* gaseous CuH, name: copper monohydride: binary-encounter-Bethe (BEB) theory on G0W0 levels//ωB97X-D3(BJ) (remark: not checked against measurements) electron-impact ionisation rate coefficient for Maxwellian electrons at kT = 2 eV 1.7e-16 m³/s, electron-impact ionisation rate coefficient for Maxwellian electrons at kT = 3 eV 1.2e-15 m³/s, electron-impact ionisation rate coefficient for Maxwellian electrons at kT = 5 eV 6.8e-15 m³/s, electron-impact ionisation rate coefficient for Maxwellian electrons at kT = 10 eV 3.1e-14 m³/s
* gaseous PtOF, name: fluorooxoplatinum: binary-encounter-Bethe (BEB) theory on Hartree-Fock orbitals with an ωB97M-V threshold (remark: not checked against measurements; its ionization threshold is unsure; a ground state's spin is unsure) electron-impact ionisation rate coefficient for Maxwellian electrons at kT = 2 eV 7.8e-17 m³/s, electron-impact ionisation rate coefficient for Maxwellian electrons at kT = 3 eV 8.4e-16 m³/s
* gaseous Ta(NtBu)(NMe2), name: (tert-butylimido)(dimethylamido)tantalum: binary-encounter-Bethe (BEB) theory on G0W0 levels//ωB97X-D3(BJ) (remark: not checked against measurements) electron-impact ionisation rate coefficient for Maxwellian electrons at kT = 2 eV 2.9e-15 m³/s, electron-impact ionisation rate coefficient for Maxwellian electrons at kT = 3 eV 1.3e-14 m³/s, electron-impact ionisation rate coefficient for Maxwellian electrons at kT = 5 eV 5.9e-14 m³/s, electron-impact ionisation rate coefficient for Maxwellian electrons at kT = 10 eV 2.4e-13 m³/s
* gaseous HfH4, name: hafnium tetrahydride: binary-encounter-Bethe (BEB) theory on G0W0 levels//ωB97X-D3(BJ) (remark: not checked against measurements) electron-impact ionisation rate coefficient for Maxwellian electrons at kT = 2 eV 2.3e-16 m³/s, electron-impact ionisation rate coefficient for Maxwellian electrons at kT = 3 eV 2e-15 m³/s, electron-impact ionisation rate coefficient for Maxwellian electrons at kT = 5 eV 1.3e-14 m³/s, electron-impact ionisation rate coefficient for Maxwellian electrons at kT = 10 eV 5.9e-14 m³/s
* gaseous GaMe2(OiPr), name: isopropoxodimethylgallium: binary-encounter-Bethe (BEB) theory on G0W0 levels//ωB97X-D3(BJ) (remark: not checked against measurements) electron-impact ionisation rate coefficient for Maxwellian electrons at kT = 2 eV 3.9e-16 m³/s, electron-impact ionisation rate coefficient for Maxwellian electrons at kT = 3 eV 3.5e-15 m³/s, electron-impact ionisation rate coefficient for Maxwellian electrons at kT = 5 eV 2.5e-14 m³/s, electron-impact ionisation rate coefficient for Maxwellian electrons at kT = 10 eV 1.3e-13 m³/s
* gaseous HF, name: hydrogen fluoride: binary-encounter-Bethe (BEB) theory on G0W0 levels//ωB97X-D3(BJ) (remark: not checked against measurements) electron-impact ionisation rate coefficient for Maxwellian electrons at kT = 2 eV 3e-18 m³/s, electron-impact ionisation rate coefficient for Maxwellian electrons at kT = 3 eV 6.1e-17 m³/s, electron-impact ionisation rate coefficient for Maxwellian electrons at kT = 5 eV 7.9e-16 m³/s, electron-impact ionisation rate coefficient for Maxwellian electrons at kT = 10 eV 6.8e-15 m³/s
* gaseous Te(OiPr)2, name: diisopropoxotellurium: binary-encounter-Bethe (BEB) theory on Hartree-Fock orbitals with an ωB97M-V threshold (remark: not checked against measurements) electron-impact ionisation rate coefficient for Maxwellian electrons at kT = 2 eV 7.7e-16 m³/s, electron-impact ionisation rate coefficient for Maxwellian electrons at kT = 3 eV 5.1e-15 m³/s, electron-impact ionisation rate coefficient for Maxwellian electrons at kT = 5 eV 3e-14 m³/s, electron-impact ionisation rate coefficient for Maxwellian electrons at kT = 10 eV 1.5e-13 m³/s
* gaseous WF5(OtBu), name: (tert-butoxo)pentafluorotungsten: binary-encounter-Bethe (BEB) theory on G0W0 levels//ωB97X-D3(BJ) (remark: not checked against measurements) electron-impact ionisation rate coefficient for Maxwellian electrons at kT = 2 eV 1.1e-16 m³/s, electron-impact ionisation rate coefficient for Maxwellian electrons at kT = 3 eV 1.6e-15 m³/s, electron-impact ionisation rate coefficient for Maxwellian electrons at kT = 5 eV 1.5e-14 m³/s, electron-impact ionisation rate coefficient for Maxwellian electrons at kT = 10 eV 1.1e-13 m³/s
* gaseous SiH(NEt2)2, name: bis(diethylamido)hydridosilicon: binary-encounter-Bethe (BEB) theory on G0W0 levels//ωB97X-D3(BJ) (remark: not checked against measurements) electron-impact ionisation rate coefficient for Maxwellian electrons at kT = 2 eV 1.3e-15 m³/s, electron-impact ionisation rate coefficient for Maxwellian electrons at kT = 3 eV 8.3e-15 m³/s, electron-impact ionisation rate coefficient for Maxwellian electrons at kT = 5 eV 4.8e-14 m³/s, electron-impact ionisation rate coefficient for Maxwellian electrons at kT = 10 eV 2.4e-13 m³/s
* gaseous Se(SiMe3), name: (trimethylsilyl)selenium: binary-encounter-Bethe (BEB) theory on G0W0 levels//ωB97X-D3(BJ) (remark: not checked against measurements) electron-impact ionisation rate coefficient for Maxwellian electrons at kT = 2 eV 6.6e-16 m³/s, electron-impact ionisation rate coefficient for Maxwellian electrons at kT = 3 eV 4.8e-15 m³/s, electron-impact ionisation rate coefficient for Maxwellian electrons at kT = 5 eV 2.9e-14 m³/s, electron-impact ionisation rate coefficient for Maxwellian electrons at kT = 10 eV 1.4e-13 m³/s
* gaseous BF2Cl, name: chlorodifluoroborane: binary-encounter-Bethe (BEB) theory on G0W0 levels//ωB97X-D3(BJ) (remark: not checked against measurements) electron-impact ionisation rate coefficient for Maxwellian electrons at kT = 2 eV 3.9e-17 m³/s, electron-impact ionisation rate coefficient for Maxwellian electrons at kT = 3 eV 5.1e-16 m³/s, electron-impact ionisation rate coefficient for Maxwellian electrons at kT = 5 eV 4.8e-15 m³/s, electron-impact ionisation rate coefficient for Maxwellian electrons at kT = 10 eV 3.4e-14 m³/s
* gaseous TiMe2, name: dimethyltitanium: binary-encounter-Bethe (BEB) theory on G0W0 levels//ωB97X-D3(BJ) (remark: not checked against measurements) electron-impact ionisation rate coefficient for Maxwellian electrons at kT = 2 eV 8.6e-16 m³/s, electron-impact ionisation rate coefficient for Maxwellian electrons at kT = 3 eV 4.9e-15 m³/s, electron-impact ionisation rate coefficient for Maxwellian electrons at kT = 5 eV 2.4e-14 m³/s, electron-impact ionisation rate coefficient for Maxwellian electrons at kT = 10 eV 1e-13 m³/s